HSE06 run on ZnInGaO4 [#160], substitutional Fe on the In site, ordered approximant, q = +2 defect with 3 unpaired e⁻ (remark: its small supercell probably lowers the symmetry) finished: separation between the iron atom and each of its 4 nearest oxygen atoms = 1.92 Å, Fe–O stretching force constant for the 4 nearest O neighbors = 3.3 eV/Å², interatomic distance r(Fe–O) to the 5th closest O atom = 1.93 Å, spring constant along the line from iron to the 5th closest oxygen atom = 2.6 eV/Å², interatomic distance r(Fe–O) to the 6th closest O atom = 1.95 Å, spring constant along the line from iron to the 6th closest oxygen atom = 2.6 eV/Å²
dielectric-dependent range-separated hybrid r2SCAN run on substitutional defect C_S in an unsupported 1T-PtS2 sheet one monolayer thick (remark: such values missed their lab check) finished: (+/0) level relative to the valence band maximum = 0.24 eV, (+/0) level's depth below the conduction band minimum = 2.92 eV, absolute (+1/0) transition level (vacuum level = 0) = -7.03 eV, (0/−) level relative to the valence band maximum = 2.49 eV, (0/−) level's depth below the conduction band minimum = 0.67 eV, absolute (0/-1) transition level (vacuum level = 0) = -4.77 eV
rev-vdW-DF2 run on a-SiO2 terminated by OH at an areal density of 4.1 nm⁻², band of the Si-I stretch of I bonded to Si (mixed with the skeletal bend at SiH2 bonded to I and O; one mode per cell) at the reacting site after the step O-H* + SiH2I2 → O-SiH2I* + HI, cell area 1.5 nm² (remark: not checked against measurements; one small patch, and a learned potential made the glass; the product may have lower forms; less sure, as it couples to atoms that were held) finished: IR intensity per cell with the field normal to the surface = 0.5 km/mol
ωB97M-V//ωB97X-D3(BJ) run on gaseous Sn(dmamp), name: (1-dimethylamino-2-methyl-2-propoxo)tin (remark: not checked against measurements) finished: vertical ionization energy = 5.47 eV, first adiabatic ionization energy = 5.32 eV, adiabatic electron affinity EA_ad (anion undergoes rearrangement) = 0.42 eV, vertical detachment energy (VDE) of the structurally rearranged anion = 1.06 eV
rev-vdW-DF2//r2SCAN+rVV10 run on a-Al2O3 with an OH site density of 7.2 sites/nm², diethyl disulfide adsorbed, 1.11 nm² supercell (remark: not checked against measurements; one patch of a glass that a learned potential made; the slab has a lower form) finished: molecular ΔE_ads (negative for binding) = -1.02 eV
CCSD(T)//ωB97X-D3(BJ) run on MoI4 + HCl → MoHClI4 (gas phase, oxidative addition) (remark: the same calculation in ωB97M-V missed its lab check on transition metals' reaction enthalpies) finished: heat of reaction ΔH at 298 K = 85.6 kJ mol⁻¹
HISS + transition-state theory with a kT/h prefactor run on an O vacancy near the interface of amorphous ZrO2 on amorphous Al2O3, 0.6 Å into the amorphous ZrO2 from interface 1, total charge +1, reaction: H in the O vacancy → the vacancy + H on a nearby anion (remark: one path at one site in one model; not checked against measurements) finished: log₁₀ of the forward reaction rate (s⁻¹) including zero-point energy at 125 °C = -21.1, log₁₀ of the forward reaction rate (s⁻¹) including zero-point energy at 400 °C = -7.0, log10 kr (s⁻¹, ZPE-corrected, T = 125 °C) = 7.0, log10 kr (s⁻¹, ZPE-corrected, T = 400 °C) = 9.7
CCSD(T)//ωB97X-D3(BJ) run on dissociative electron capture by gaseous IrCl(CO)2 to give Ir(CO)2 + Cl⁻ (remark: not checked against measurements) finished: thermochemical threshold Eth(0 K) = 0.41 eV